Computed values

With r²SCAN, we obtain for Nb3Si2 (space group P4/mbm) a ħω_p (intraband, unscreened) of 4.07 eV, a smallest principal value of unscreened ħω_p of 3.04 eV, an energy of the lowest plasmon mode of 20.56 eV, a plasmonic figure of merit −ε′/ε″ at 633 nm of 0.00, a solar absorptance α_s (opaque) of 43 % and a T_lum (film thickness 10 nm) of 24 %.

Calculations on Mg6Pt2Ga (space group Immm) with r²SCAN yield a ħω_p (intraband, unscreened) of 4.27 eV, a smallest principal value of unscreened ħω_p of 3.78 eV, an energy of the lowest plasmon mode of 10.57 eV, a plasmonic figure of merit −ε′/ε″ at 633 nm of 1.1, a solar absorptance α_s (opaque) of 23 % and a T_lum (film thickness 10 nm) of 28 %.

Calculations on La4Zn2GaAl (space group R-3m) with r²SCAN yield a ħω_p (intraband, unscreened) of 2.93 eV, a smallest principal value of unscreened ħω_p of 2.83 eV, an energy of the lowest plasmon mode of 11.99 eV, a plasmonic figure of merit −ε′/ε″ at 633 nm of 0.10, a solar absorptance α_s (opaque) of 39 % and a T_lum (film thickness 10 nm) of 18 %.

With r²SCAN, we obtain for Y4Au9Al13 (space group P-6m2) a ħω_p (intraband, unscreened) of 3.79 eV, a smallest principal value of unscreened ħω_p of 3.08 eV, an energy of the lowest plasmon mode of 14.68 eV, a plasmonic figure of merit −ε′/ε″ at 633 nm of 0.17, a solar absorptance α_s (opaque) of 38 % and a T_lum (film thickness 10 nm) of 29 %.

With r²SCAN, we obtain for LaSc4Cu5 (space group P4/mmm) a ħω_p (intraband, unscreened) of 4.71 eV, a smallest principal value of unscreened ħω_p of 3.06 eV, an energy of the lowest plasmon mode of 12.50 eV, a plasmonic figure of merit −ε′/ε″ at 633 nm of 0.45, a solar absorptance α_s (opaque) of 39 % and a T_lum (film thickness 10 nm) of 46 %.

With r²SCAN, we obtain for BaInSn (space group P3m1) a ħω_p (intraband, unscreened) of 3.17 eV, an energy of the lowest plasmon mode of 10.31 eV, an onset of interband transitions of 0.48 eV, a solar absorptance α_s (opaque) of 56 %, a T_lum (film thickness 10 nm) of 34 % and a hyperbolic bandwidth of 0.00 eV.

With r²SCAN, we obtain for MgMn2Ga2 (space group P4/mbm) a ħω_p (intraband, unscreened) of 3.68 eV, a smallest principal value of unscreened ħω_p of 3.35 eV, an energy of the lowest plasmon mode of 14.61 eV, a plasmonic figure of merit −ε′/ε″ at 633 nm of 0.42, a solar absorptance α_s (opaque) of 39 % and a T_lum (film thickness 10 nm) of 24 %.

Calculations on Sc6Rh5Au (space group Cmmm) with r²SCAN yield a ħω_p (intraband, unscreened) of 4.84 eV, a smallest principal value of unscreened ħω_p of 4.33 eV, an energy of the lowest plasmon mode of 11.41 eV, a plasmonic figure of merit −ε′/ε″ at 633 nm of 0.53, a solar absorptance α_s (opaque) of 40 % and a T_lum (film thickness 10 nm) of 50 %.

Calculations on FeRh2Pt (space group P4/mmm) with r²SCAN yield a ħω_p (intraband, unscreened) of 5.98 eV, a plasmonic figure of merit −ε′/ε″ at 633 nm of 0.35, a solar absorptance α_s (opaque) of 27 %, a T_lum (film thickness 10 nm) of 10 %, a hyperbolic bandwidth of 0.00 eV and an average interband dielectric loss factor ε″ over the 800–2500 nm band of 63.

With r²SCAN, we obtain for SrPd2Ga5 (space group Immm) a ħω_p (intraband, unscreened) of 5.20 eV, a smallest principal value of unscreened ħω_p of 4.46 eV, an energy of the lowest plasmon mode of 13.52 eV, a plasmonic figure of merit −ε′/ε″ at 633 nm of 0.56, a solar absorptance α_s (opaque) of 32 % and a T_lum (film thickness 10 nm) of 21 %.

With r²SCAN, we obtain for Y2Pd4Zn5 (space group Fmmm) a ħω_p (intraband, unscreened) of 3.82 eV, a smallest principal value of unscreened ħω_p of 3.10 eV, an energy of the lowest plasmon mode of 11.72 eV, a plasmonic figure of merit −ε′/ε″ at 633 nm of 0.52, a solar absorptance α_s (opaque) of 37 % and a T_lum (film thickness 10 nm) of 36 %.

With r²SCAN, we obtain for RhIrGa2 (space group P4/mmm) a ħω_p (intraband, unscreened) of 5.03 eV, a smallest principal value of unscreened ħω_p of 4.90 eV, an energy of the lowest plasmon mode of 19.79 eV, a solar absorptance α_s (opaque) of 47 %, a T_lum (film thickness 10 nm) of 27 % and a hyperbolic bandwidth of 0.00 eV.

With r²SCAN, we obtain for ZrAgInSn (space group Pmmm) a ħω_p (intraband, unscreened) of 5.17 eV, a smallest principal value of unscreened ħω_p of 4.75 eV, an energy of the lowest plasmon mode of 13.22 eV, a solar absorptance α_s (opaque) of 43 %, a T_lum (film thickness 10 nm) of 19 % and a hyperbolic bandwidth of 0.00 eV.

With r²SCAN, we obtain for NiIr3Ga4 (space group I4/mmm) a ħω_p (intraband, unscreened) of 5.72 eV, a smallest principal value of unscreened ħω_p of 4.82 eV, an energy of the lowest plasmon mode of 20.41 eV, a plasmonic figure of merit −ε′/ε″ at 633 nm of 0.06, a solar absorptance α_s (opaque) of 41 % and a T_lum (film thickness 10 nm) of 28 %.

Calculations on Sc3OS (space group Cmcm) with r²SCAN yield a ħω_p (intraband, unscreened) of 2.87 eV, a smallest principal value of unscreened ħω_p of 2.39 eV, an energy of the lowest plasmon mode of 16.55 eV, a plasmonic figure of merit −ε′/ε″ at 633 nm of 0.06, a solar absorptance α_s (opaque) of 50 % and a T_lum (film thickness 10 nm) of 40 %.

Calculations on V2PdGa (space group P4/mmm) with r²SCAN yield a ħω_p (intraband, unscreened) of 4.29 eV, a smallest principal value of unscreened ħω_p of 3.96 eV, an energy of the lowest plasmon mode of 15.23 eV, a solar absorptance α_s (opaque) of 44 %, a T_lum (film thickness 10 nm) of 19 % and a hyperbolic bandwidth of 0.00 eV.

Calculations on Ba2Zn2Bi3 (space group Cmcm) with r2SCAN+rVV10 yield a ħω_p (intraband, unscreened) of 3.06 eV, a smallest principal value of unscreened ħω_p of 0.73 eV, an energy of the lowest plasmon mode of 11.27 eV, a solar absorptance α_s (opaque) of 50 %, a T_lum (film thickness 10 nm) of 23 % and a hyperbolic bandwidth of 0.22 eV.

Calculations on Cs3Cu2CdBr9 (space group P-3m1) with r2SCAN+U+rVV10 yield a ħω_p (intraband, unscreened) of 1.62 eV, a smallest principal value of unscreened ħω_p of 1.46 eV, an energy of the lowest plasmon mode of 1.44 eV, a spectral width of the transmission window above the plasmon of 0.00 eV, a solar absorptance α_s (opaque) of 76 % and a T_lum (film thickness 10 nm) of 97 %.

Calculations on TaIrAl2 (space group P4/mmm) with r²SCAN yield a ħω_p (intraband, unscreened) of 4.91 eV, a smallest principal value of unscreened ħω_p of 4.84 eV, an energy of the lowest plasmon mode of 20.43 eV, a solar absorptance α_s (opaque) of 43 %, a T_lum (film thickness 10 nm) of 21 % and a hyperbolic bandwidth of 0.00 eV.

Calculations on TiTa3Mn2 (space group P4/mmm) with r²SCAN yield a ħω_p (intraband, unscreened) of 4.74 eV, a smallest principal value of unscreened ħω_p of 3.32 eV, an energy of the lowest plasmon mode of 20.75 eV, a solar absorptance α_s (opaque) of 41 %, a T_lum (film thickness 10 nm) of 15 % and a hyperbolic bandwidth of 0.00 eV.

Calculations on Mg2Pt4AlSi3 (space group P-4m2) with r²SCAN yield a ħω_p (intraband, unscreened) of 4.77 eV, a smallest principal value of unscreened ħω_p of 4.53 eV, an energy of the lowest plasmon mode of 19.02 eV, a plasmonic figure of merit −ε′/ε″ at 633 nm of 0.35, a solar absorptance α_s (opaque) of 37 % and a T_lum (film thickness 10 nm) of 30 %.

Calculations on V3CrFe2 (space group P4/mmm) with r²SCAN yield a ħω_p (intraband, unscreened) of 4.55 eV, a smallest principal value of unscreened ħω_p of 4.43 eV, an energy of the lowest plasmon mode of 16.05 eV, a solar absorptance α_s (opaque) of 43 %, a T_lum (film thickness 10 nm) of 18 % and a hyperbolic bandwidth of 0.00 eV.

Calculations on HfAu2Zn3 (space group P6/mmm) with r²SCAN yield a ħω_p (intraband, unscreened) of 4.72 eV, a smallest principal value of unscreened ħω_p of 3.85 eV, an energy of the lowest plasmon mode of 9.68 eV, a plasmonic figure of merit −ε′/ε″ at 633 nm of 0.19, a solar absorptance α_s (opaque) of 40 % and a T_lum (film thickness 10 nm) of 28 %.

With r²SCAN, we obtain for Y4AuAl12 (space group Im-3m) a ħω_p (intraband, unscreened) of 3.56 eV, an energy of the lowest plasmon mode of 14.66 eV, a plasmonic figure of merit −ε′/ε″ at 633 nm of 0.00, a solar absorptance α_s (opaque) of 37 %, a T_lum (film thickness 10 nm) of 15 % and an average interband dielectric loss factor ε″ over the 800–2500 nm band of 42.